First-principles data

Within r2SCAN meta-GGA, Ca(OH)2 (P-3m1) is found to have a density ρ of 2.29 g/cm³, a decomposition energy (negative if stable) of -43 meV/atom and a cohesive energy (E$_{coh}$) of 4.49 eV atom⁻¹. Experimentally, Ca(OH)2 (P-3m1) has a density of 2.2 g/cm³ (hexagonal) and a cohesive energy of 2097.9 kJ/mol (298 K, standard enthalpy of atomisation).
Hf$_{2}$InN$_{3}$Sc$_{2}$ (P6$_{3}$/mmc, No. 194) was studied in r2SCAN meta-GGA, where its density ρ equals 8.92 g/cm³, its cohesive energy (E$_{coh}$) equals 6.34 eV atom⁻¹ and its N(E$_{F}$) equals 0.557 per eV per atom.